Calculated properties

Calculations on CdBrCl (space group R3m, No. 160) with HSE06 yield a computed 1L band gap of 4.65 eV.

With r2SCAN+rVV10, we obtain for the Ba₂HfTe₂S₂ (001) surface (space group I4/mmm, No. 139) (top layer Te, then Ba) an outward displacement of the outermost Te atoms relative to the slab centre of 0.04 angstrom.

With r2SCAN with HSE06 band edges, we obtain for Ge on Ca's site in titanite-type CaGe2O5 (space group C2/c) (remark: further charges may be stable) a luminescence band width at 300 K for capture of an electron by the defect with charge +2 of 0.77 eV.

Calculations on O-site S complexed with O-site C in alpha-quartz SiO₂ with PBE0 (remark: the host may rearrange around C_O–S_O(+2)) yield a (+/2+) defect level above the top of the valence band of 2.17 eV.

With r2SCAN with HSE06 band edges, we obtain for S on O's site in MgPt3O6 (space group Cmmm) (site 8p at 0.21 0.37 0, in equilibrium with the phases into which the crystal would decompose) a formation energy (charge 0, Fermi level at VBM) of 4.43 eV.

Calculations on Zn-site Co in CdZn₃Te₄ (space group P4̄3m, No. 215) (under the most favorable growth conditions for the defect) with r2SCAN+rVV10 with HSE06 band edges yield a formation energy (charge +1, Fermi level at VBM) of 0.95 eV, a formation energy (charge 0, Fermi level at VBM) of 0.43 eV, a formation energy (charge -1, Fermi level at VBM) of 1.80 eV and a formation energy (charge -2, Fermi level at VBM) of 4.79 eV.

With r2SCAN with HSE06 band edges, we obtain for a vacant O site in Sr₄Hf₃SnO₁₂ (space group P1̄, No. 2) (Wyckoff position 2i (0.43, 0.51, 0.75)) (remark: further charges may be stable) a (+/2+) defect level above the top of the valence band of 2.92 eV, a (+/2+) defect level below the bottom of the conduction band of 3.01 eV, a (0/+) defect level above the top of the valence band of 2.98 eV and a (0/+) defect level below the bottom of the conduction band of 2.95 eV.

With r2SCAN with HSE06 band edges, we obtain for F on O's site in AgTaO3 (space group R-3c) (in equilibrium with the phases into which the crystal would decompose) (remark: further charges may be stable) a defect formation energy at mid-gap of 0.49 eV.

Calculations on a vacant Se site in SiAs₄Se₈ (space group F4̄3m, No. 216) (at (0.62, 0.62, 0.62) on a 16e lattice site) with r2SCAN+rVV10 with HSE06 band edges (remark: further charges may be stable) yield a (0/2+) defect level above the top of the valence band of 0.25 eV and a (0/2+) defect level below the bottom of the conduction band of 0.78 eV.

Calculations on O vacancy in InNbO4 (space group C2/m) (site 4i at 0.13 0 0.99) with HSE06 yield a (0/2+) defect level above the top of the valence band of 2.92 eV, a (0/2+) defect level below the bottom of the conduction band of 2.13 eV, a (−/0) defect level above the top of the valence band of 3.87 eV and a (−/0) defect level below the bottom of the conduction band of 1.18 eV.

With r2SCAN with HSE06 band edges, we obtain for P-site Se in B₆P (space group R3̄m, No. 166) (under the most favorable growth conditions for the defect) (remark: further charges may be stable) a formation energy (charge +1, Fermi level at VBM) of -1.29 eV and a formation energy (charge 0, Fermi level at VBM) of 0.81 eV.

Calculations on S on O's site next to a vacancy of Ga in β-Ga2O3 (space group C2/m) with HSE06 (remark: S_O–v_Ga(+5) may not be converged; S_O–v_Ga can rearrange into a lower defect; S_O(+4) may not be converged; the host may rearrange around S_O(+4); v_Ga(+2) can rearrange into a lower defect; the host may rearrange around v_Ga(+2); v_Ga can rearrange into a lower defect) yield a binding energy E_b (Fermi level at the host's own trapped hole's level, energy cost of separating the pair) of 7.23 eV.